DFT results

At the ωB97X-D3(BJ) level, the gas-phase protolysis WH2Cp2 + HCl → WHCp2Cl + H2 shows a length of the reacting W–H bond in the first reactant of 1.70 angstrom, a MBO of the reacting W–H bond in reactant 1 of 0.90, a Hirshfeld stockholder charge of the first reactant's tungsten atom of 0.17 e, a separation between the H and Cl atoms of the second reactant's reacting bond of 1.28 angstrom and a Mayer bond order of the reacting H-Cl bond in the second reactant of 0.99. According to PBEsol ΔSCF on r²SCAN+rVV10 geometries, a surface Hf atom (bonded to 6 O, and to C of the adsorbate; 0.8 Å below the adsorbate-free surface's top heavy atom) beside reacted AlMe3 (split into C2H6Al (on Hf and O) and CH3 (on Hf)) on clean monoclinic HfO2(001) slab (coverage 0.95 per nm²) (remark: its lab check passed, but had no case like this; the surface is metastable, as it has a lower form; other products may be lower; less sure for a transition metal in a compound) has a Hf 4f7/2 chemical shift referenced to the substrate's own Hf 4f7/2 line of 0.06 eV. At the RPBE ΔSCF on r²SCAN+rVV10 geometries level, an O atom (in OH; bonded to H, and to Ta of the surface) of reacted H2O (split into OH (on Ta) and H (on N)) on bare, distorted (100) surface of cubic TaN (coverage 0.65 per nm²) (remark: not checked against measurements; the thin slab distorts; the surface is metastable, as it has a lower form; the slab is probably too thin, so it may be 0.4 eV off; other products may be lower) shows a XPS chemical shift of O 1s vs. O bonded to 2 H in H2O(g) (adsorbate-free surface work function added) of -5.25 eV. According to rev-vdW-DF2, SiH2I2/(2×2)-O/Ru(0001) with a quarter monolayer of hcp-site O (coverage 0.99 per nm², reacted: split into SiHI (on O and Ru), H (on Ru) and I (on Ru), 1 Si-H and 1 I-Si bonds opened) (remark: not checked against measurements; other products may be lower) has an adsorption energy with surface reaction, referenced to the gas-phase molecule (exothermic negative) of -3.68 eV. At the DFT-r2SCAN level, the O-site F dopant in amorphous InGaZnO (In/Ga/Zn = 2/1/1) (at an O site originally bonded to Ga at 1.86 Å, Ga at 1.90 Å, In at 2.05 Å) (remark: a learned potential made the glass; not checked against measurements; one site in one model; includes a lasting rearrangement of the glass) shows a (+/−) CTL below the CBM of -0.44 eV. According to transition-state theory on HSE06-D3(BJ)//r²SCAN+rVV10, the reaction PH3(g) → PH2* + H* (dissociative adsorption) at the two atoms of one dimer (bare Si and bare Si) on clean Si(001)-2×1, with one Ge atom in the nearest like top site that isn't bonded to the site (2.36 nm² cell) (remark: r2SCAN+rVV10 missed its lab check on barriers) has a log10 r (r in s⁻¹ per free site), from the gas phase at 1 Torr and 1000 °C of 4.7. At the LAK on r²SCAN geometries level, an O atom (bonded to 1 In, 1 Ga and 2 Zn; 3.48 Å from the defect) at interstitial H (charge +1; as a hydroxyl; nearest metals Ga at 2.5 Å, In at 2.7 Å, Zn at 3.0 Å, In at 3.2 Å and Ga at 3.6 Å) in amorphous InGaZnO4 cooled from the melt at 270 K/ps (remark: such values missed their lab check; a learned potential made the glass; the sign means little, as η is near 1) shows a ¹⁷O quadrupole coupling C_Q (eQV_zz/h) of -3.19 MHz. At the transition-state theory on HSE06-D3(BJ)//r²SCAN+rVV10 level, the reaction Si-H* + MoO2Cl2 → Si-MoO2Cl* + HCl (ligand exchange on a hydrogen-ended surface) on Si(100)-(2×1) with H-Si-Si-H surface dimers (1.18 nm² cell) (remark: not checked against measurements) shows a base-10 logarithm of the rate constant (s⁻¹) at 300 °C, with the adsorbed state as the initial state of 2.5 and a base-10 logarithm of the rate constant (s⁻¹) at 400 °C, with the adsorbed state as the initial state of 4.1.